Calculated properties

clean NiSi(010) slab (Miller indices referred to the Pnma cell with b shortest), surface Ni atom (bonded to 4 Si, and to Cl of the adsorbate; 0.1 Å above the adsorbate-free surface's top heavy atom; one of 2 alike) beside reacted MoCl5 (split into Cl4Mo (on Ni and Si) and Cl (on Si)), adsorbed at a surface density of 0.89 × 10¹⁴ per cm²
functional: r2SCAN ΔSCF on r2SCAN+rVV10 geometries
remark: its lab check passed, but had no case like this; the thin slab distorts; the surface is metastable, as it has a lower form; its calibration, in a metal, may not carry over; other products may be lower
Ni 2p3/2 binding energy (referenced to the Fermi level, calibrated to one measured line): 852.80 eV

bare NiAl(110) surface, surface Ni atom (bonded to 6 Al and 3 Ni, and to C of the adsorbate; 0.1 Å below the adsorbate-free surface's top heavy atom; one of 2 alike) beside reacted Cr(CO)6 (split into C5CrO5 (on Al and Ni) and CO (on Ni)), adsorbed at a surface density of 1.08 × 10¹⁴ per cm²
functional: PBEsol ΔSCF on r2SCAN+rVV10 geometries
remark: its lab check passed, but had no case like this; other products may be lower
Ni 2p3/2 binding energy (referenced to the Fermi level, calibrated to one measured line): 852.91 eV
Ni 2p3/2 core-level shift with respect to the substrate line: 0.04 eV